Computed values

HSE12s predicts that the (1 0 0) surface plane of Ni2Pt6Nb (C2/m, monoclinic) (d_slab = 11.0 Å) has a density of states within about 0.2 eV of the Fermi level of 0.506 states/eV per atom.

DFT-r2SCAN predicts that Al substituting for B in CaB12Sn (Fm-3m) (1 in 48) has a lattice constant a of 8.411 Å, a mean distance from the doped site to its 5 nearest neighbours of 2.060 Å and a change in volume per atom of 2.830 %.

DFT-HSE06 predicts that Cd substituting for Ag in Au3Ag2In3 (P63/mcm) (1 in 8) has a density of states within about 0.4 eV of the Fermi level of 0.248 states/eV per atom.

SevenNet-0 (machine-learned potential) gives PtIrBaS2O4 (C2, monoclinic) a shear modulus (Hill average) of 19.37 GPa, a Young's modulus (Hill average) of 52.70 GPa, a highest zone-centre vibration of the computed cell of 589.0 cm⁻¹, a Poisson's ratio (Hill average) of 0.360, a longitudinal speed of sound in a polycrystal of 3.633 km/s and a transverse speed of sound in a polycrystal of 1.699 km/s.

DFT-PBEsol predicts that a Br_S center (next to 1 Cr, 2 Ga and 1 Mg) in GaCrMgS4 (Imma, orthorhombic) (1 of 16 replaced) has a largest spin moment on one atom of 2.637 μB.

rMS-RPBEl predicts that the (0 0 1) surface plane of Al6AuPd5 (P2/m, monoclinic) (d_slab = 19.5 Å) has a density of states within about 0.2 eV of the Fermi level of 0.314 states/eV per atom.

DFT-HSE06 gives a Vac_V^0 center in V3TaTi4C4 (R3m, rhombohedral) (24-atom supercell) a density of states within about 0.4 eV of the Fermi level of 0.458 states/eV per atom.

r2SCAN+D3(BJ)+SOC predicts that the (0 0 1) surface plane of AlW4Se8 (F-43m, cubic) (d_slab = 5.1 Å) has a work function of 4.41 eV.

DFT-PBEsol gives Ni2Co2Fe (R-3m, rhombohedral) a transverse speed of sound in a polycrystal of 3.444 km/s and an elastic Debye temperature of 521.8 K.

DFT-r2SCAN gives a F_N center in ZnRuBa2N (P4/mmm, tetragonal) (1 of 6 replaced) a density of states within about 0.4 eV of the Fermi level of 0.523 states/eV per atom.

DFT-r2SCAN gives the (010) surface of Rb2ZrCl4Br2 (C2/m) (3.6 Å film) a surface energy of 0.11 J/m2.

DFT-r2SCAN predicts that a V_P^0 center in PtK4P2 (R-3m, rhombohedral) (28-atom supercell) has a mean outward shift of the defect site's first shell of neighbours of -0.239 Å and a largest shift of a host atom of 0.441 Å.